First-principles data

Formula	Space group	Case	Method	Surface energy [J/m²]
orthorhombic TiNbGe2	Cmmm, #65	(010)-oriented surface, 7.0 Å thin film	PBEsol	1.33
hexagonal NiFe	P-6m2, #187	(11-20)-oriented surface, 4.9 Å thin film	PBEsol	2.62
TaNbMo3	R3m	(11-20) surface, 6.8 Å film	PET-OMat-S (machine-learned potential)	2.67
trigonal AlBN2	P3m1, #156	(11-20)-oriented surface, 5.7 Å thin film	PBE	-0.01